## clean Cu2O(111), ordered monolayer of the carboxylic acid C9H18O2 (R-COOH → RCOO* + H*, R = octyl, H* on a surface anion)
optB88-vdW on rev-vdW-DF2 geometries results
remark: not checked against measurements; a non-stoichiometric surface may be more stable; a small difference, which magnifies errors; at one density or more, not every molecule is bonded to the surface; at one density or more, protons moved, so the layer isn't quite the equation's product; at one density or more, includes a rearrangement of the surface
reaction energy per added molecule (on going from 3.23 to 4.84 per nm², negative if favourable): -1.9 eV

## bare m-HfO2(-111) surface, ordered monolayer of the phosphonic acid C12H27O3P (R-PO(OH)2 → RPO3H* + H*, R = dodecyl, H* on a surface anion)
BEEF-vdW on rev-vdW-DF2 geometries results
remark: not checked against measurements; a small difference, which magnifies errors; at one density or more, a proton has passed between the heads, so the equation gives their average form; at one density or more, protons moved, so the layer isn't quite the equation's product
reaction energy per added molecule (on going from 2.29 to 4.58 per nm², negative if favourable): -1.5 eV

## bare copper(111), inhibitor layer of CF3COOH (bound by CF3COOH → C2O2F3* + ½ H2), 1.48 nm² surface unit cell
optB88-vdW//r2SCAN+rVV10 results
remark: r2SCAN+rVV10 missed its lab check on layers' densities and losses
reaction energy per added molecule (from 4 to 4.7 per nm²): -0.88 eV
reaction energy per added molecule (from 4.7 to 5.4 per nm²): -0.67 eV
reaction energy per added molecule (from 5.4 to 6.1 per nm²): -0.85 eV
reaction energy per added molecule (from 6.1 to 6.7 per nm²): 2.45 eV

## amorphous Ta2O5 with 4.7 OH/nm², inhibitor layer of aniline (bound by aniline + OH* → C6H6N* + H2O), 1.27 nm² surface unit cell
r2SCAN+rVV10 results
remark: this method missed its lab check on layers' densities and losses; one patch of a glass that a learned potential made; the full layer is unfavourable at 200 °C and 100 Pa; the slab has a lower form
reaction energy per added molecule (from 3.1 to 3.9 per nm²): 0.34 eV

## bare ruthenium(0001), inhibitor layer of diethyl disulfide (bound by Et2S2 → 2 C2H5S*), 1.57 nm² surface unit cell
optB88-vdW//r2SCAN+rVV10 results
remark: r2SCAN+rVV10 missed its lab check on layers' densities and losses
reaction energy per added molecule (from 0 to 0.6 per nm²): -4.76 eV
reaction energy per added molecule (from 0.6 to 1.3 per nm²): -4.50 eV
reaction energy per added molecule (from 1.3 to 1.9 per nm²): -4.41 eV
reaction energy per added molecule (from 1.9 to 2.5 per nm²): -3.74 eV
reaction energy per added molecule (from 2.5 to 3.2 per nm²): -2.03 eV

## Si(100)-(2×1), with one H on each dimer atom, inhibitor layer of acetic acid (bound by AcOH + H* → C2H3O2* + H2), 1.18 nm² cell
ωB97M-V//r2SCAN+rVV10 results
remark: r2SCAN+rVV10 missed its lab check on layers' densities and losses; this layer may not form
reaction energy per added molecule (from 5.1 to 5.9 per nm²): -0.71 eV
reaction energy per added molecule (from 5.9 to 6.8 per nm²): -0.78 eV

## amorphous Al2O3 with 7.2 OH/nm², inhibitor layer of ethanethiol (bound by EtSH + OH* → C2H5S* + H2O), 1.11 nm² surface unit cell
rev-vdW-DF2//r2SCAN+rVV10 results
remark: r2SCAN+rVV10 missed its lab check on layers' densities and losses; one patch of a glass that a learned potential made; the slab has a lower form
reaction energy per added molecule (from 0 to 0.9 per nm²): 0.22 eV
reaction energy per added molecule (from 0.9 to 1.8 per nm²): 0.13 eV
reaction energy per added molecule (from 1.8 to 2.7 per nm²): 0.09 eV
reaction energy per added molecule (from 2.7 to 3.6 per nm²): 0.14 eV

## pristine TiN(100), inhibitor layer of butanal (bound by butanal → C4H7O* + ½ H2), 1.78 nm² surface unit cell
rev-vdW-DF2//r2SCAN+rVV10 results
remark: r2SCAN+rVV10 missed its lab check on layers' densities and losses
reaction energy per added molecule (from 4.5 to 5 per nm²): -0.89 eV
reaction energy per added molecule (from 5 to 5.6 per nm²): -0.76 eV
reaction energy per added molecule (from 5.6 to 6.2 per nm²): -0.30 eV

## bare molybdenum(110), inhibitor layer of pinacolborane (bound by HBpin → BC6H12O2* + ½ H2), 1.54 nm² surface unit cell
RPBE//r2SCAN+rVV10 results
remark: r2SCAN+rVV10 missed its lab check on layers' densities and losses; its electronic state is in doubt; this form may be reached only by further steps
reaction energy per added molecule (from 2.6 to 3.3 per nm²): 7.14 eV

## amorphous TiO2 with 4.1 OH per nm², inhibitor layer of butylphosphonic acid (bound by BuPO3H2 + OH* → PC4H10O3* + H2O), 1.46 nm² cell
r2SCAN+rVV10 results
remark: this method missed its lab check on layers' densities and losses; one patch of a glass that a learned potential made
reaction energy per added molecule (from 0 to 0.7 per nm²): -1.54 eV
reaction energy per added molecule (from 0.7 to 1.4 per nm²): -1.25 eV
reaction energy per added molecule (from 1.4 to 2 per nm²): -1.10 eV
reaction energy per added molecule (from 2 to 2.7 per nm²): -1.54 eV
reaction energy per added molecule (from 2.7 to 3.4 per nm²): -1.02 eV
reaction energy per added molecule (from 3.4 to 4.1 per nm²): 0.00 eV

## amorphous SiO2 with 4.1 OH/nm², inhibitor layer of (dimethylamino)trimethylsilane (bound by SiMe3(NMe2) + H* → SiC3H9* + C2H7N), 1.45 nm² surface unit cell
r2SCAN+rVV10 results
remark: this method missed its lab check on layers' densities and losses; one patch of a glass that a learned potential made; the slab has a lower form
reaction energy per added molecule (from 0 to 0.7 per nm²): -1.06 eV
reaction energy per added molecule (from 0.7 to 1.4 per nm²): -1.03 eV
reaction energy per added molecule (from 1.4 to 2.1 per nm²): -0.81 eV
reaction energy per added molecule (from 2.1 to 2.8 per nm²): -0.66 eV
reaction energy per added molecule (from 2.8 to 3.4 per nm²): -0.21 eV

## bare wurtzite ZnO(10-10), ordered monolayer of the thiol C18H38S (R-SH → RS* + H*, R = octadecyl, H* on a surface anion)
BEEF-vdW on rev-vdW-DF2 geometries results
remark: not checked against measurements; a small difference, which magnifies errors
reaction energy per added molecule (on going from 2.98 to 3.98 per nm², negative if favourable): -2.9 eV
reaction energy per added molecule (on going from 3.98 to 4.47 per nm², negative if favourable): -0.8 eV

## bare tungsten(110), inhibitor layer of aniline (bound by aniline → C6H6N* + ½ H2), 1.48 nm² surface unit cell
rev-vdW-DF2//r2SCAN+rVV10 results
remark: r2SCAN+rVV10 missed its lab check on layers' densities and losses; the full layer's count is a toss-up
reaction energy per added molecule (from 1.3 to 2 per nm²): -2.36 eV
reaction energy per added molecule (from 2 to 2.7 per nm²): -0.90 eV

## amorphous MoO3 slab with a surface OH density of 4.1 per nm², modeling the native oxide on molybdenum, inhibitor layer of aniline (bound by aniline + OH* → C6H6N* + H2O), 1.46 nm² surface unit cell
HSE06-D3(BJ)//r2SCAN+rVV10 results
remark: r2SCAN+rVV10 missed its lab check on layers' densities and losses; one patch of a glass that a learned potential made; this layer may not form
reaction energy per added molecule (from 0 to 0.7 per nm²): -0.26 eV
reaction energy per added molecule (from 0.7 to 1.4 per nm²): 0.23 eV
reaction energy per added molecule (from 1.4 to 2 per nm²): -0.14 eV
reaction energy per added molecule (from 2 to 2.7 per nm²): -0.12 eV
reaction energy per added molecule (from 2.7 to 3.4 per nm²): 0.83 eV

## β-Si3N4(0001) with 6.0 OH and 6.0 NH per nm², ordered monolayer of the silanetriol C11H26O3Si (O-H* + R-Si(OH)3 → O-Si(OH)2R* + H2O, R = undecyl)
optB88-vdW on rev-vdW-DF2 geometries results
remark: not checked against measurements; the silanes aren't cross-linked; a small difference, which magnifies errors
reaction energy per added molecule (on going from 2.00 to 4.00 per nm², negative if favourable): -1.1 eV

## (111) face of bare iridium, ordered monolayer of the carboxylic acid C19H38O2 (R-COOH → RCOO* + ½ H2, R = octadecyl)
optB88-vdW on rev-vdW-DF2 geometries results
remark: not checked against measurements; a thicker slab probably binds a little more strongly; a small difference, which magnifies errors
reaction energy per added molecule (on going from 3.93 to 4.49 per nm², negative if favourable): -3.5 eV
reaction energy per added molecule (on going from 4.49 to 5.24 per nm², negative if favourable): -1.4 eV

## bare m-ZrO2(-111) surface, ordered monolayer of the carboxylic acid C19H38O2 (R-COOH → RCOO* + H*, R = octadecyl, H* on a surface anion)
r2SCAN+rVV10 on rev-vdW-DF2 geometries results
remark: not checked against measurements; a small difference, which magnifies errors
reaction energy per added molecule (on going from 2.25 to 4.51 per nm², negative if favourable): -3.2 eV

## clean AlN(10-10), ordered monolayer of the thiol C18H38S (R-SH → RS* + H*, R = octadecyl, H* on a surface anion)
r2SCAN+rVV10 on rev-vdW-DF2 geometries results
remark: not checked against measurements; a small difference, which magnifies errors
reaction energy per added molecule (on going from 2.59 to 3.24 per nm², negative if favourable): -4.1 eV
reaction energy per added molecule (on going from 3.24 to 4.32 per nm², negative if favourable): -4.7 eV

## disordered RuO2 layer on Ru(0001), with 3.8 OH per nm² (a model of ruthenium's native oxide), inhibitor layer of butanethiol (bound by BuSH + OH* → C4H9S* + H2O), 1.57 nm² cell
optB88-vdW//r2SCAN+rVV10 results
remark: r2SCAN+rVV10 missed its lab check on layers' densities and losses; its electronic state is in doubt; one patch of a glass that a learned potential made; sensitive to the site
reaction energy per added molecule (from 0 to 0.6 per nm²): -1.59 eV
reaction energy per added molecule (from 0.6 to 1.3 per nm²): -1.51 eV
reaction energy per added molecule (from 1.3 to 1.9 per nm²): -1.45 eV
reaction energy per added molecule (from 1.9 to 2.5 per nm²): -1.01 eV
reaction energy per added molecule (from 2.5 to 3.2 per nm²): -1.34 eV
reaction energy per added molecule (from 3.2 to 3.8 per nm²): -0.99 eV

## bare m-WO3(001) surface, ordered monolayer of the thiol C12H23F3S (R-SH → RS* + H*, R = 12,12,12-trifluorododecyl, H* on a surface anion)
BEEF-vdW on rev-vdW-DF2 geometries results
remark: not checked against measurements; a small difference, which magnifies errors; at one density or more, protons moved, so the layer isn't quite the equation's product
reaction energy per added molecule (on going from 1.84 to 3.69 per nm², negative if favourable): -1.4 eV

## clean (111) face of CoSi2 exposing a Si-Co-Si triple layer, inhibitor layer of butanethiol (bound by BuSH → C4H9S* + H*), 1.10 nm² surface unit cell
RPBE//r2SCAN+rVV10 results
remark: r2SCAN+rVV10 missed its lab check on layers' densities and losses
reaction energy per added molecule (from 0 to 0.9 per nm²): -1.09 eV
reaction energy per added molecule (from 0.9 to 1.8 per nm²): -0.88 eV
reaction energy per added molecule (from 1.8 to 2.7 per nm²): -0.49 eV
reaction energy per added molecule (from 2.7 to 3.6 per nm²): 0.10 eV
reaction energy per added molecule (from 3.6 to 4.6 per nm²): 0.51 eV